Task: estimate the PBEsol result for the (110) facet of HgZnO2 (I-42d) (5.3 Å thick film).
Answer: valence band maximum below the vacuum level 6.16 eV

Q: What does PBEsol give for a neutral U vacancy in UIr2Si2 (I4/mmm) (30-atom cell, from the pure elements)?
A: The energy of formation is 3.11 eV.

Task: estimate the HSE06 result for the (110) facet of SrCd2 (Imma) (8.5 Å thick film).
Answer: computed energy band gap 0.00 eV

Task: estimate the PBEsol result for the (001) facet of Pb3S2I2 (C2/m) (16.2 Å thick film).
Answer: valence band maximum below the vacuum level 5.36 eV

Q: What does SevenNet-0 (machine-learned potential) give for the (010) facet of Hg2Zn2S3Se (Cm) (8.0 Å thick film)?
A: The γ_surf is 0.20 J m⁻².

Q: What does TM give for substitutional S on the P site (3-fold site) in WNiP (P31m) (1 in every 9 substituted)?
A: The DOS near E_F (about ±0.4 eV) is 0.599 states/eV per atom.

Q: What does r2SCAN give for the (100) facet of YbMn2Ge2 (I4/mmm) (7.8 Å thick film) (remark: doubtful)?
A: The electron work function is 3.98 eV.

Task: estimate the r2SCAN result for the (101) surface of Mg2La3In (P4/mmm) (14.8 Å film).
Answer: electron work function 2.88 eV

Task: estimate the vdW-DF3-opt1 result for substitutional P on the As site in Sr5As3H (P63/mcm) (1 in every 12 substituted) (remark: doubtful: it includes the strain energy of another functional's geometry).
Answer: substitution energy E_sub 0.13 eV

Q: What does PBEsol give for substitutional Cl on the S site (next to 2 As) in As2S5 (Fdd2) (1 in every 30 substituted)?
A: The total spin moment m_s of the cell is 1 μ_B and the highest spin magnetic moment among all atomic sites is 0.323 μ_B.

Q: What does HSE06 give for the (001) surface of AuAsTe (C2/m) (13.1 Å film) (remark: doubtful)?
A: The computed energy band gap is 0.36 eV.

Q: What does TM give for O1-NiO2 (P-3m1)?
A: The computed maximum gap around the Fermi energy is 1.065 eV and the computed ε(lowest unoccupied) − ε(highest occupied) is 1.065 eV.